rVV10 run on ZnSiN2 (P-6m2, #187) finished: calculated band gap = 0.00 eV
TPSS run on SnS2, freestanding sheet, +3% biaxial strain in its plane finished: conduction band minimum below the vacuum level = 5.31 eV
revPBE run on WVO5 (I4mm, #107) finished: mean atomic volume = 17.1 Å³/atom
PBE run on Fe7Co4Pt3 (P4/mmm) finished: mean atomic volume = 12.6 Å³/atom
PBE+D3(BJ) run on Pt3ZrSe8 (P2/m, #10), +0.8% biaxial strain in the (001) plane finished: calculated band gap = 0.00 eV
PBE run on heazlewoodite (Ni3S2), +3.6% biaxial strain in the (11-20) plane finished: average DOS within approximately ±0.2 eV of the Fermi level = 0.478 states/eV per atom, E_strain = 19.11 meV/atom, average in-plane stress (tensile positive) = 6.020 GPa
PBEsol run on HgCd5Se6 (Cm, #8), -2.4% uniaxial strain along [100] finished: length of lattice vector a = 15.56 angstrom, lattice parameter b = 4.350 angstrom, unit-cell parameter c = 10.37 angstrom, ρ = 6.070 g/cc, ⟨dNN⟩ = 2.634 angstrom, minimum first-shell distance around Se = 2.628 angstrom
PBE+D3(BJ) run on VSnS2Se2 (P3m1), -0.8% biaxial strain in the (0001) plane finished: mean atomic volume = 20.9 Å³/atom